Ge2NbMo2Te5 [I-42m], neutral Mo vacancy; r2SCAN+rVV10; change of the net moment by a vacancy: 0.73 μB
pyrochlore lanthanum dititanate [Fd-3m], neutral missing O atom; r2SCAN; change of the net moment by a vacancy: 0.00 μB
tetragonal Sr11Ge4N6 [P4/nbm], neutral missing Sr atom; r2SCAN (remark: unsure); change of the net moment by a vacancy: 0.00 μB
ScMo2N4 [Pnnm], neutral N vacancy; r2SCAN; change of the net moment by a vacancy: 0.50 μB
tetragonal Cu3ZnGa2Si5AsP12 [I-4], neutral missing Cu atom; r2SCAN; change of the net moment by a vacancy: 0.00 μB
orthorhombic MgCdIn2As2Te2 [Pmn2_1], neutral missing Cd atom; r2SCAN; change of the net moment by a vacancy: 0.00 μB
CeSc2In9(BO3)12 [P312], neutral O vacancy; r2SCAN; change of the net moment by a vacancy: 0.00 μB
pyrochlore yttrium pyrogermanate, neutral missing O atom; PBEsol; change of the net moment by a vacancy: 0.00 μB
tetragonal Pr8O7Br8 [P-4m2], neutral missing Pr atom; r2SCAN+rVV10 (remark: 4f moments left out); change of the net moment by a vacancy: 1 μB
triclinic LaY2AuO6 [P-1], neutral missing O atom; r2SCAN; change of the net moment by a vacancy: 0.00 μB
monoclinic RbGaH3 [P2_1/c], neutral missing Ga atom; r2SCAN; change of the net moment by a vacancy: 1 μB
γ-cobalt orthosilicate, neutral missing O atom; r2SCAN+U; change of the net moment by a vacancy: 0.00 μB